DD-r2SCAN run on m-hafnium dioxide, N-on-O substitution complexed with a Ba-on-Hf substitution, in its lowest form at each charge (remark: not checked against measurements) finished: relaxation volume (charge +3, Fermi level at the valence band top) = 16.3 Å³, relaxation volume (charge +3, Fermi level at the conduction band bottom) = 20.1 Å³, slope of the formation energy with tensile biaxial strain in the (001) plane (charge +3, Fermi level at the valence band top) = -321 meV/%, slope of the formation energy with tensile strain under uniaxial stress along [100] (charge +3, Fermi level at the valence band top) = -29 meV/%
r2SCAN run on wurtzite aluminium nitride, Mg-on-Al substitution complexed with a Ge-on-Al substitution, in its lowest form at each charge (remark: the pair may not be bound; not checked against measurements) finished: relaxation volume (charge -2, Fermi level at the valence band top) = 14.5 Å³, relaxation volume (charge -2, Fermi level at the conduction band bottom) = 1.0 Å³, slope of the formation energy with tensile biaxial strain in the (001) plane (charge -2, Fermi level at the valence band top) = -379 meV/%, slope of the formation energy with tensile strain under uniaxial stress along [100] (charge -2, Fermi level at the valence band top, minimum over orientations) = -142 meV/%, slope of the formation energy with tensile strain under uniaxial stress along [100] (charge -2, Fermi level at the valence band top, maximum over orientations) = -131 meV/%